Simulation summary

With hybrid DFT (HSE06), we obtain for interstitial H near the interface of SiO2 on the polar faces of GaN (0.1 Å into the amorphous SiO2 from interface 2, the N face, (000-1), of GaN against SiO2, bonded to 1 N at charge +1, bonded to 1 Si at charge -1) (remark: one site in one model; the H stays a proton, with its electrons on the stack's own atoms) a total spin magnetization in charge state 0 of 1 μB, a d(H–N), shortest bond of the H atom, q = 0 of 1.065 Å, an IAO charge of the H atom, charge state 0 of 0.21 e and a max. Hirshfeld spin per atom (Si, q = 0) of 0.43 μB.
With RPBE ΔSCF on r2SCAN+rVV10 geometries, we obtain for a surface Ru atom (bonded to 8 Al and 6 Ru; 2.1 Å below the surface's top heavy atom; one of 8 alike) of clean RuAl(110) surface (remark: its lab check passed, but had no case like this) a ruthenium 3d5/2 core-electron binding energy shift (ΔCEBE) from the same level in the substrate of 0.14 eV.
With HSE06 on r2SCAN geometries, we obtain for a Ga atom (bonded to 5 O at 1.87 to 2.02 Å) in a-InGaZnO (In:Ga:Zn = 1:4:1) (undefected host, quenched structure no. 1) (remark: such values missed their lab check; a learned potential made the glass) a C_Q(⁷¹Ga) of 14.8 MHz.
With PBE0-D3(BJ)/SMD//B3LYP-D4, we obtain for the aqueous cleavage of the Ti-N bond of Ti(NH2)3-NHTi(NH2)3 (a cluster model of a nitrogen-rich nitride of Ti) by HF (3 further explicit waters, etchant at 1 mol/L, a path on which the metal first binds the new group) (remark: this method missed its lab check; the change with temperature is unreliable; the metal has fewer neighbors than in many solids, so may react far more easily than its film; the metal may hold too few waters; ωB97M-V's barriers on metals are below measured ones; forms with a further bridge, which can be much lower, were left out) a log10 of the Eyring rate constant per bond (s⁻¹) at 80 °C and 1 M etchant of 6.8.
Calculations on a Hf atom (bonded to 4 N, and to Mo of the surface) of intact adsorbed Hf(NMe2)4 on clean (110) surface of molybdenum (at a coverage of 0.89/nm²) with r2SCAN ΔSCF on r2SCAN+rVV10 geometries (remark: not checked against measurements; less sure for a transition metal in a compound) yield a core-level Hf 4f7/2 binding-energy shift (relative to Hf bonded to 4 N in gaseous Hf(NMe2)4, after adding the adsorbate-free surface's work function) of -0.45 eV, an initial-state part of the Hf 4f7/2 shift (relative to Hf bonded to 4 N in gaseous Hf(NMe2)4, after adding the adsorbate-free surface's work function) of 2.05 eV and a final-state (screening) part of the Hf 4f7/2 shift (relative to Hf bonded to 4 N in gaseous Hf(NMe2)4, after adding the adsorbate-free surface's work function) of -2.50 eV.
With HSE06 on r2SCAN geometries, we obtain for an O atom (bonded to 1 Ga and 2 Zn; 3.62 Å from the defect) at an O vacancy holding two H (charge +2; as one H on metal and a hydroxyl; the missing O was bonded to 2 Ga and 1 Zn; nearest metals Ga at 1.4 Å, Zn at 1.9 Å, Ga at 2.3 Å, Zn at 3.6 Å and Zn at 3.6 Å) in amorphous Ga-Zn oxide (Ga:Zn = 1:5) (remark: such values missed their lab check; a learned potential made the glass; includes a lasting rearrangement of the glass) a ¹⁷O quadrupole coupling constant (C_Q) of 4.73 MHz.
Calculations on diffusion of interstitial Li in MoSi$_{2}$ (moly disilicide) (I4/mmm, tetragonal) with optB86b-vdW on r2SCAN geometries (remark: not checked against measurements) yield an in-plane migration barrier, (001) plane of 1.89 eV and a migration barrier in all three dimensions of 2.87 eV.
With transition-state theory on rev-vdW-DF2//r2SCAN+rVV10, we obtain for the reaction [C6H13S]* + Hf(NMe2)4 → NMe2* + [C6H13S]Hf(NMe2)3 (Hf(NMe2)4 = tetrakis(dimethylamido)hafnium) at a full inhibitor layer of hexanethiol (bound by HexSH → C6H13S* + ½ H2; 6.1 per nm²) on bare W(110) (1.48 nm² cell, gas at 10 Pa) (remark: not checked against measurements; from a constrained structure, not a true saddle; the final products' energy is unknown; with estimated vibrations) a log10(r$_{net}$ / s⁻¹) per site at 150 °C, competing reactions neglected of -144.8, a log10(r$_{net}$ / s⁻¹) per site at 250 °C, competing reactions neglected of -118.5 and a log10(r$_{net}$ / s⁻¹) per site at 350 °C, competing reactions neglected of -100.5.
Calculations on an isolated pair of neutral Ir and Bi atoms (lowest electronic state found, relative to the separate atoms) with scalar-relativistic r2SCAN (remark: not checked against measurements) yield a two-body interaction energy at 1 Å separation of 386.7 eV and a two-body interaction energy at 1.1 Å separation of 247.8 eV.
Calculations on an In atom (bonded to 5 O and 1 H; to 6 O without the defect; 2.25 Å from the defect) at an O vacancy holding two H (charge +2; as one H on metal and a hydroxyl; the missing O was bonded to 3 In; nearest metals In at 1.8 Å, In at 2.2 Å, In at 2.3 Å, In at 3.7 Å and In at 3.7 Å) in non-crystalline In-Ga oxide of metal composition In:Ga = 3:1 with DFT (r2SCAN) (remark: such values missed their lab check, which had only other elements; a learned potential made the glass; the sign means little, as η is near 1) yield a nuclear quadrupole interaction constant C_Q(¹¹⁵In) of -141 MHz and an electric-field-gradient (EFG) asymmetry η of 0.91.
With unimolecular rate theory on r2SCAN-D4//PBE0-D3(BJ), we obtain for gaseous CH3N(CH3)CH2C(CH3)O (10 Pa mixed with 100 Pa of N$_{2}$) (remark: the same calculation in ωB97M-V missed its lab check on main-group rates; faster routes may be missing) an upper-limit log10 k$_{tot}$ (k$_{tot}$ in s⁻¹), single-step unimolecular dissociation, all channels, 100 °C of -16.1, an upper-limit log10 k$_{tot}$ (k$_{tot}$ in s⁻¹), single-step unimolecular dissociation, all channels, 200 °C of -8.4, an upper-limit log10 k$_{tot}$ (k$_{tot}$ in s⁻¹), single-step unimolecular dissociation, all channels, 300 °C of -3.4, an upper-limit log10 k$_{tot}$ (k$_{tot}$ in s⁻¹), single-step unimolecular dissociation, all channels, 400 °C of 0.0 and a temperature giving an upper bound of 0.01 s⁻¹ on the total first-order rate constant for one-step unimolecular decomposition of 340 °C.
With LAK on r2SCAN geometries, we obtain for a Zn atom (bonded to 4 O; to 5 O without the defect; 3.76 Å from the defect) at an O vacancy (charge 0; the missing O was bonded to 2 In, 1 Ga and 1 Zn; nearest metals Ga at 1.5 Å, In at 1.9 Å, Zn at 2.0 Å, In at 2.6 Å and Ga at 3.0 Å) in a-InGaZnO (In:Ga:Zn = 3:1:2) (remark: such values missed their lab check; a learned potential made the glass) a ⁶⁷Zn quadrupolar coupling constant C_Q of 27.4 MHz.